We ran binary-encounter-Bethe (BEB) theory on Hartree-Fock orbitals with an ωB97M-V threshold on gaseous Ru(EtCp)2 (name: bis(ethylcyclopentadienyl)ruthenium) (remark: not checked against measurements; Hartree-Fock's electronic state may differ from DFT's) and found that its electron-impact ionization rate coefficient (Maxwellian electrons, kT = 2 eV) is 1.8e-15 m³/s, its electron-impact ionization rate coefficient (Maxwellian electrons, kT = 3 eV) is 1.1e-14 m³/s, its electron-impact ionization rate coefficient (Maxwellian electrons, kT = 5 eV) is 5.8e-14 m³/s and its electron-impact ionization rate coefficient (Maxwellian electrons, kT = 10 eV) is 2.7e-13 m³/s.

We ran binary-encounter-Bethe (BEB) theory on Hartree-Fock orbitals with an ωB97M-V threshold on gaseous SbCl2(SMe) (name: dichloro(methanethiolato)antimony) (remark: not checked against measurements) and found that its electron-impact ionization rate coefficient (Maxwellian electrons, kT = 2 eV) is 5.7e-16 m³/s, its electron-impact ionization rate coefficient (Maxwellian electrons, kT = 3 eV) is 4.4e-15 m³/s, its electron-impact ionization rate coefficient (Maxwellian electrons, kT = 5 eV) is 2.7e-14 m³/s and its electron-impact ionization rate coefficient (Maxwellian electrons, kT = 10 eV) is 1.3e-13 m³/s.